Calculated properties

Task: estimate the DFT (r2SCAN) result for FeB-type hafnium monosilicide (under +1.12% shear between [010] and [100]).
Answer: mean nearest-neighbour (NN) spacing 2.568 Å, minimum first-shell coordination distance d_min of Si 2.448 Å and longest Si bond length in the first coordination shell 2.878 Å

Task: estimate the DFT (r2SCAN) result for monoclinic As2 B1 In2 N1 (No. 8) (same cell size and shape as In₂BNP₂).
Answer: mean nearest-neighbour (NN) spacing 1.922 Å and average distance from the As site to the atoms in its nearest-neighbour shell 2.135 Å

Q: What does DFT (r2SCAN) give for trigonal Ca1 Ga1 Ge1 H1 (No. 156) (same cell size and shape as CaAlGeH)?
A: The mean nearest-neighbour (NN) spacing is 2.085 Å and the average distance from the Ga site to the atoms in its nearest-neighbour shell is 1.719 Å.

Q: What does hybrid DFT (HSE06) give for monoclinic ordered Cd₀.₄Zn₀.₆O (No. 8) (+2.4% strain along [100], no Poisson relaxation)?
A: The mean nearest-neighbour (NN) spacing is 2.035 Å, the minimum first-shell coordination distance d_min of Zn is 1.979 Å and the longest Zn bond length in the first coordination shell is 2.018 Å.

Q: What does DFT (r2SCAN) give for hexagonal Pt1 Sn1 (No. 194) (same cell size and shape as TiSn)?
A: The mean nearest-neighbour (NN) spacing is 2.813 Å and the Pt-site bond length averaged over the 6 nearest neighbours is 2.813 Å.

Task: estimate the DFT (r2SCAN) result for tetragonal C1 Cu1 La2 Pt1 (No. 123) (same cell size and shape as La₂CoCuC).
Answer: mean nearest-neighbour (NN) spacing 2.423 Å and Pt-site bond length averaged over the 2 nearest neighbours 1.799 Å

Q: What does DFT (r2SCAN) give for orthorhombic Li₂O (lithia) (No. 62) ((001) plane strained biaxially by +2.4%, remaining dimensions unchanged)?
A: The mean nearest-neighbour (NN) spacing is 1.948 Å, the minimum first-shell coordination distance d_min of Li is 1.939 Å and the longest Li bond length in the first coordination shell is 2.120 Å.

Task: estimate the r2SCAN+rVV10 result for monoclinic Br1 I1 Pb1 (No. 11) ((100) plane strained biaxially by +2%, remaining dimensions unchanged).
Answer: mean nearest-neighbour (NN) spacing 3.123 Å, minimum first-shell coordination distance d_min of Pb 3.063 Å and longest Pb bond length in the first coordination shell 3.249 Å

Task: estimate the hybrid DFT (HSE06) result for tetragonal AgAlS₂ (silver aluminum disulfide) (No. 84) (same cell size and shape as AgAlSe₂).
Answer: mean nearest-neighbour (NN) spacing 2.311 Å and S-site bond length averaged over the 3 nearest neighbours 2.320 Å

Q: What does DFT (r2SCAN) give for monoclinic ordered Sc₀.₂₅In₀.₂₅Al₀.₅N (No. 10) ((001) plane strained biaxially by +2%, remaining dimensions unchanged)?
A: The mean nearest-neighbour (NN) spacing is 2.141 Å, the minimum first-shell coordination distance d_min of In is 2.278 Å and the longest In bond length in the first coordination shell is 2.293 Å.

Task: estimate the DFT (r2SCAN) result for hexagonal C1 Ga2 (No. 194) (same cell size and shape as Al₂C).
Answer: mean nearest-neighbour (NN) spacing 2.100 Å and Ga-site bond length averaged over the 3 nearest neighbours 2.100 Å

Task: estimate the DFT (r2SCAN) result for Hf4CN3 (Cmmm) (on the lattice of Ti4CN3).
Answer: mean nearest-neighbour (NN) spacing 2.123 Å and Hf-site bond length averaged over the 6 nearest neighbours 2.128 Å

Q: What does HSE06+D3 give for monoclinic S4 Te1 Zr1 (No. 10) (under +1.8% shear between [100] and [010])?
A: The mean nearest-neighbour (NN) spacing is 2.575 Å, the minimum first-shell coordination distance d_min of Zr is 2.566 Å and the longest Zr bond length in the first coordination shell is 2.572 Å.

Task: estimate the DFT (r2SCAN) result for tetragonal Cs1 Rb2 Se4 Ta1 (No. 121) (same cell size and shape as CsRb₂TaPo₄).
Answer: mean nearest-neighbour (NN) spacing 2.917 Å and average distance from the Se site to the atoms in its nearest-neighbour shell 2.421 Å

Q: What does DFT (r2SCAN) give for cubic MgTe (magnesium telluride) (No. 216) (+2.4% strain along [110], no Poisson relaxation)?
A: The mean nearest-neighbour (NN) spacing is 2.813 Å, the minimum first-shell coordination distance d_min of Te is 2.813 Å and the longest Te bond length in the first coordination shell is 2.827 Å.

Task: estimate the DFT (r2SCAN) result for RuMn (R-3m) (on the lattice of NiMn).
Answer: mean nearest-neighbour (NN) spacing 2.484 Å and Ru-site bond length averaged over the 12 nearest neighbours 2.624 Å

Q: What does r2SCAN+rVV10 give for monoclinic CoBr₃ (cobalt(III) bromide) (No. 12) (same cell size and shape as RhBr₃)?
A: The mean nearest-neighbour (NN) spacing is 2.414 Å and the Co-site bond length averaged over the 6 nearest neighbours is 2.416 Å.

Task: estimate the DFT (r2SCAN) result for cubic C1 Hf3 N3 Ta1 (No. 221) (same cell size and shape as Hf₃ZrCN₃).
Answer: mean nearest-neighbour (NN) spacing 2.280 Å and Ta-site bond length averaged over the 6 nearest neighbours 2.280 Å

Q: What does DFT (PBEsol) give for rhombohedral Cl1 F6 Li1 (No. 148)?
A: The mean nearest-neighbour (NN) spacing is 1.834 Å and the c-axis length is 5.294 Å.

Q: What does hybrid DFT (HSE06) give for trigonal I6 Rh1 Tl1 Zn1 (No. 149) (same cell size and shape as TlCdRhI₆)?
A: The mean nearest-neighbour (NN) spacing is 2.815 Å and the Zn-site bond length averaged over the 6 nearest neighbours is 2.888 Å.

Task: estimate the r2SCAN+D3(BJ) result for rhombohedral B1 Nb1 Se1 (No. 166) (+1.5% strain along [1-100], no Poisson relaxation).
Answer: mean nearest-neighbour (NN) spacing 2.298 Å, minimum first-shell coordination distance d_min of Nb 2.432 Å and longest Nb bond length in the first coordination shell 2.593 Å

Task: estimate the HSE06+D3 result for trigonal ordered In₀.₅Ga₀.₅Se (No. 156) (under +3% shear between [11-20] and [0001]).
Answer: mean nearest-neighbour (NN) spacing 2.552 Å, minimum first-shell coordination distance d_min of In 2.605 Å and longest In bond length in the first coordination shell 2.622 Å

Task: estimate the DFT (r2SCAN) result for hexagonal Cr3 Ta4 (No. 191) (+3.6% strain along [0001], no Poisson relaxation).
Answer: mean nearest-neighbour (NN) spacing 2.616 Å, minimum first-shell coordination distance d_min of Cr 2.433 Å and longest Cr bond length in the first coordination shell 2.433 Å

Task: estimate the DFT (r2SCAN) result for tetragonal Cu1 Pt1 (No. 123) (same cell size and shape as PtPd).
Answer: mean nearest-neighbour (NN) spacing 2.770 Å and Cu-site bond length averaged over the 12 nearest neighbours 2.772 Å

Q: What does DFT (PBEsol) give for indium(III) antimonide-IV (No. 63) (+2.4% strain along [100], no Poisson relaxation)?
A: The mean nearest-neighbour (NN) spacing is 3.002 Å, the minimum first-shell coordination distance d_min of In is 3.014 Å and the longest In bond length in the first coordination shell is 3.529 Å.

Q: What does DFT (PBEsol) give for rhombohedral ordered In₀.₅Ga₀.₅P₀.₅Sb₀.₅ (No. 160) (same cell size and shape as InGaAsSb)?
A: The mean nearest-neighbour (NN) spacing is 2.567 Å and the P-site bond length averaged over the 4 nearest neighbours is 2.569 Å.

Task: estimate the DFT (r2SCAN) result for IrIn6 (P4/mmm) (+3% biaxial strain in the (110) plane, other dimensions held).
Answer: mean nearest-neighbour (NN) spacing 2.926 Å, minimum first-shell coordination distance d_min of Ir 2.798 Å and longest Ir bond length in the first coordination shell 2.798 Å

Q: What does DFT (PBEsol) give for GdPd2In (Fm-3m) (+2% biaxial strain in the (001) plane, other dimensions held)?
A: The mean nearest-neighbour (NN) spacing is 2.953 Å, the minimum first-shell coordination distance d_min of In is 2.953 Å and the longest In bond length in the first coordination shell is 2.953 Å.

Q: What does DFT (r2SCAN) give for tetragonal Pd1 V4 Zn1 (No. 123) (same cell size and shape as V₄NiZn)?
A: The mean nearest-neighbour (NN) spacing is 2.510 Å and the Pd-site bond length averaged over the 12 nearest neighbours is 2.627 Å.

Q: What does DFT (r2SCAN) give for cubic Fe4 Hf1 Pd1 (No. 216) (under +4.5% shear between [110] and [001])?
A: The mean nearest-neighbour (NN) spacing is 2.543 Å, the minimum first-shell coordination distance d_min of Hf is 2.812 Å and the longest Hf bond length in the first coordination shell is 3.052 Å.

Q: What does DFT (r2SCAN) give for Ruddlesden-Popper Sr₃Fe₂O₆ (No. 139) (under +3% shear between [001] and [110]) (remark: not the ground state)?
A: The mean nearest-neighbour (NN) spacing is 2.087 Å, the minimum first-shell coordination distance d_min of Fe is 1.893 Å and the longest Fe bond length in the first coordination shell is 1.977 Å.

Q: What does DFT (r2SCAN) give for zinc-blende cadmium telluride (No. 216) (+1% strain along [111], no Poisson relaxation)?
A: The mean nearest-neighbour (NN) spacing is 2.848 Å, the minimum first-shell coordination distance d_min of Cd is 2.848 Å and the longest Cd bond length in the first coordination shell is 2.854 Å.